Computed values

Crystal & Symmetry & System & Functional & Ionization energy [eV] \\
\hline
(110)-oriented BeH$_{2}$ surface & I-42d & 8.3 Å thick & GGA-PBEsol & 7.39 \\
(100)-oriented MoAgLiO$_{4}$ surface & I-4 & 5.0 Å thick & HSE & 7.92 \\